{"compound": "GaAlNp", "space_group": "P63/mmc", "method": "HSE06 hybrid DFT", "remark": "doubtful: it includes the strain energy of another functional's geometry", "relative energy taking the P6/mmm atomic ordering with 20% unlike-species pairs as zero [meV per atom]": -8.031}